First-principles data

## junction between In$_{0.5}$Ga$_{0.5}$P and GaAs grown on AlP$_{0.75}$Sb$_{0.25}$(001)
HSE06 + spin-orbit coupling results
conduction band offset ΔE$_{c}$ (positive if lower in In$_{0.5}$Ga$_{0.5}$P): -0.169 eV
valence band offset ΔE$_{v}$ (positive if lower in GaAs): -0.463 eV
calculated E$_{g}$(In$_{0.5}$Ga$_{0.5}$P): 1.95 eV
calculated E$_{g}$(GaAs): 1.32 eV
measured: the interface of Ga0.5In0.5P with GaAs: conduction band offset 221 meV (Ga0.5In0.5P's edge is the higher, film, lattice-matched, from well depth fitted to low-temperature absorption spectrum, infrared intersubband absorption), valence band offset 262 meV (GaAs's edge is the higher, film, lattice-matched, from band gap difference of 483 meV minus measured conduction band offset, infrared intersubband absorption)

## junction between InAs and Al$_{0.5}$Ga$_{0.5}$As$_{0.3125}$Sb$_{0.6875}$ grown on GaSb(001)
HSE06 + spin-orbit coupling results
conduction band offset ΔE$_{c}$ (positive if lower in InAs): 1.04 eV
valence band offset ΔE$_{v}$ (positive if lower in Al$_{0.5}$Ga$_{0.5}$As$_{0.3125}$Sb$_{0.6875}$): -0.275 eV
calculated E$_{g}$(InAs): 0.263 eV
calculated E$_{g}$(Al$_{0.5}$Ga$_{0.5}$As$_{0.3125}$Sb$_{0.6875}$): 1.02 eV

## Al0.5Ga0.5N/Al0.875Ga0.125N on AlN(0001)
HSE06 + spin-orbit coupling results
conduction band offset ΔE$_{c}$ (positive if lower in Al$_{0.5}$Ga$_{0.5}$N): 0.554 eV
calculated E$_{g}$(Al$_{0.5}$Ga$_{0.5}$N): 4.37 eV
calculated E$_{g}$(Al$_{0.875}$Ga$_{0.125}$N): 5.33 eV

## junction between Ge and Si$_{0.78125}$Ge$_{0.09375}$Sn$_{0.125}$ grown on Ge(001)
HSE06 + spin-orbit coupling results
conduction band offset ΔE$_{c}$ (positive if lower in Ge): -0.407 eV
valence band offset ΔE$_{v}$ (positive if lower in Si$_{0.78125}$Ge$_{0.09375}$Sn$_{0.125}$): 0.396 eV
calculated E$_{g}$(Ge): 0.716 eV
calculated E$_{g}$(Si$_{0.78125}$Ge$_{0.09375}$Sn$_{0.125}$): 0.705 eV

## In0.0625Al0.9375As0.5625Sb0.4375/InP on InP(001)
HSE06 + spin-orbit coupling results
conduction band offset ΔE$_{c}$ (positive if lower in In$_{0.0625}$Al$_{0.9375}$As$_{0.5625}$Sb$_{0.4375}$): -0.613 eV
valence band offset ΔE$_{v}$ (positive if lower in InP): 0.464 eV
calculated E$_{g}$(In$_{0.0625}$Al$_{0.9375}$As$_{0.5625}$Sb$_{0.4375}$): 1.53 eV
calculated E$_{g}$(InP): 1.38 eV

## junction between In$_{0.375}$Ga$_{0.625}$As$_{0.8125}$Sb$_{0.1875}$ and GaAs$_{0.625}$Sb$_{0.375}$ grown on GaAs$_{0.625}$Sb$_{0.375}$(110)
HSE06 + spin-orbit coupling results
conduction band offset ΔE$_{c}$ (positive if lower in In$_{0.375}$Ga$_{0.625}$As$_{0.8125}$Sb$_{0.1875}$): 0.242 eV
valence band offset ΔE$_{v}$ (positive if lower in GaAs$_{0.625}$Sb$_{0.375}$): -0.0581 eV
calculated E$_{g}$(In$_{0.375}$Ga$_{0.625}$As$_{0.8125}$Sb$_{0.1875}$): 0.573 eV
calculated E$_{g}$(GaAs$_{0.625}$Sb$_{0.375}$): 0.757 eV

## InP/InAs0.4375P0.5625 on InP(001)
HSE06 + spin-orbit coupling results
conduction band offset ΔE$_{c}$ (positive if lower in InP): -0.199 eV
valence band offset ΔE$_{v}$ (positive if lower in InAs$_{0.4375}$P$_{0.5625}$): -0.289 eV
calculated E$_{g}$(InP): 1.38 eV
calculated E$_{g}$(InAs$_{0.4375}$P$_{0.5625}$): 0.896 eV

## junction between GaAs$_{0.3125}$Sb$_{0.6875}$ and AlAs$_{0.4375}$Sb$_{0.5625}$ grown on AlAs$_{0.4375}$Sb$_{0.5625}$(110)
HSE06 + spin-orbit coupling results
conduction band offset ΔE$_{c}$ (positive if lower in GaAs$_{0.3125}$Sb$_{0.6875}$): 0.318 eV
valence band offset ΔE$_{v}$ (positive if lower in AlAs$_{0.4375}$Sb$_{0.5625}$): 0.585 eV
calculated E$_{g}$(GaAs$_{0.3125}$Sb$_{0.6875}$): 0.621 eV
calculated E$_{g}$(AlAs$_{0.4375}$Sb$_{0.5625}$): 1.52 eV